Computed values

Hg7Cd16IrSe16S8 (P1, triclinic); r2SCAN+rVV10; theoretical density: 6.26 g/cm^3; signed distance to the hull of all other phases (positive above): 87 meV per atom; atomization energy per atom: 2.63 eV atom⁻¹; density of states at the Fermi level: 0.00 per eV per atom
Mn6GeSi (P4/mmm, tetragonal); r²SCAN; theoretical density: 7.19 g/cm^3; signed distance to the hull of all other phases (positive above): 0 meV per atom; atomization energy per atom: 3.71 eV atom⁻¹; density of states at the Fermi level: 0.43 per eV per atom
PtBiSb (P2_13, cubic); r2SCAN+rVV10; theoretical density: 12.08 g/cm^3; signed distance to the hull of all other phases (positive above): 10 meV per atom; atomization energy per atom: 4.18 eV atom⁻¹; density of states at the Fermi level: 0.18 per eV per atom
CrNi14Ga (P4/mmm, tetragonal); r²SCAN; theoretical density: 9.05 g/cm^3; signed distance to the hull of all other phases (positive above): 23 meV per atom; atomization energy per atom: 4.51 eV atom⁻¹; density of states at the Fermi level: 0.94 per eV per atom
MnPd5Sb (P4/mmm); r²SCAN; theoretical density: 10.09 g/cm^3; signed distance to the hull of all other phases (positive above): 8 meV per atom; atomization energy per atom: 4.18 eV atom⁻¹; density of states at the Fermi level: 0.26 per eV per atom
Gd2Fe17C3 (R-3m, rhombohedral); r²SCAN; theoretical density: 7.81 g/cm^3; signed distance to the hull of all other phases (positive above): 37 meV per atom; atomization energy per atom: 5.06 eV atom⁻¹; density of states at the Fermi level: 0.50 per eV per atom
Fe5CoGe6 (P2/m, monoclinic); r²SCAN; theoretical density: 7.40 g/cm^3; signed distance to the hull of all other phases (positive above): 77 meV per atom; atomization energy per atom: 4.27 eV atom⁻¹; density of states at the Fermi level: 0.46 per eV per atom
Sr4Zr4O11 (Pm); r²SCAN; theoretical density: 5.32 g/cm^3; signed distance to the hull of all other phases (positive above): 57 meV per atom; atomization energy per atom: 6.63 eV atom⁻¹
InGaN2 (Pna2_1, orthorhombic); r²SCAN; theoretical density: 6.63 g/cm^3; signed distance to the hull of all other phases (positive above): 16 meV per atom; atomization energy per atom: 4.06 eV atom⁻¹
CsCl-type YAl; r²SCAN; theoretical density: 4.12 g/cm^3; signed distance to the hull of all other phases (positive above): 42 meV per atom; atomization energy per atom: 4.30 eV atom⁻¹; density of states at the Fermi level: 0.32 per eV per atom [measured: YAl (Cmcm): density 3.921 g/cm³ (X-ray density)]
Co11RhGa24 (I4/mmm, tetragonal); r²SCAN; theoretical density: 7.55 g/cm^3; signed distance to the hull of all other phases (positive above): 10 meV per atom; atomization energy per atom: 3.71 eV atom⁻¹; density of states at the Fermi level: 0.49 per eV per atom
ScCoSn (Pnma, orthorhombic), non-spin-polarized; r²SCAN; theoretical density: 6.85 g/cm^3; atomization energy per atom: 4.41 eV atom⁻¹; density of states at the Fermi level: 0.304 per eV per atom
YMg4Ga2 (P4_2/mnm, tetragonal); r²SCAN; theoretical density: 3.59 g/cm^3; signed distance to the hull of all other phases (positive above): 46 meV per atom; atomization energy per atom: 2.66 eV atom⁻¹; density of states at the Fermi level: 0.44 per eV per atom
Sr2HoIrO6 (C2/m); r²SCAN; theoretical density: 7.64 g/cm^3; signed distance to the hull of all other phases (positive above): -20 meV per atom; density of states at the Fermi level: 0.31 per eV per atom
Ruddlesden-Popper barium orthostannate; r²SCAN; theoretical density: 6.60 g/cm^3; signed distance to the hull of all other phases (positive above): -30 meV per atom; atomization energy per atom: 5.28 eV atom⁻¹ [measured: Ba2SnO4 (I4/mmm): density 6.4 g/cm³ (nanostructure, experimental, nanocrystalline powder, hydrostatic in toluene)]
Ba5Rh14B10 (Fmmm); r²SCAN; theoretical density: 8.87 g/cm^3; signed distance to the hull of all other phases (positive above): 4 meV per atom; atomization energy per atom: 5.63 eV atom⁻¹; density of states at the Fermi level: 0.22 per eV per atom